Compound & Symmetry & System & Functional & Calculated widest gap near the Fermi level [eV] & Calculated gap between filled and empty levels [eV] & lab value \\
\hline
Cu2CdSiS4 & Pmn21 & Sb substituting for Cd, 1 in 4 & r²SCAN & 0.500 & 0.500 & undoped Cu2CdSiS4 (wurtz-stannite, Pmn21): band gap 2.45 eV (300 K, indirect) \\
dolomite-type BaB2SnO6 & - & - & HSE & 5.712 & 5.712 & - \\
CaMg2Al2N4 & Cm & neutral Mg vacancy (3-fold site), 27-atom cell & r²SCAN & 1.931 & 0.000 & - \\
Ga5Al3As8 & R3m & Be(Al) defect (site 2 of 3), 1/9 substitution & r²SCAN+rVV10 & 1.159 & 0.000 & - \\
Cs2LuAgCl6 & Fm-3m & neutral Ag(Cs) defect, supercell size: 40 atoms & PBEsol+D3(BJ) & 3.047 & 3.047 & - \\
pyrite-type GeN2 & Pa-3 & F(N) defect, 6.25% F-doped & DFT-LDA & 2.278 & 2.278 & - \\
tetragonal perovskite strontium hafnium oxide & - & In(Hf) defect, 1/6 substitution & r²SCAN & 5.006 & 0.000 & undoped SrHfO3 (cubic perovskite, Pm-3m): band gap 6.1 eV \\
KH3Cu2S2O10 & C2/m & neutral V(Cu) defect, supercell size: 36 atoms & r²SCAN+D4 & 4.006 & 0.261 & - \\